Calculated properties

R-3 BaSnF6(01-12) on R-3c InF3(10-14) by r²SCAN+rVV10 -> work of separation 1.22 J/m², shortest distance across 2.06 Å, interface dipole -1.28 eV